DFT results

According to HSE06, Ag₂CuPS₄ [Ama2, #40] has a ρ of 4.497 g cm⁻³, a nearest-neighbor distance averaged over all atoms of 2.210 Å, a lattice parameter along the a axis of 7.926 Å, a unit cell dimension b of 8.032 Å and a unit-cell edge length c of 10.17 Å.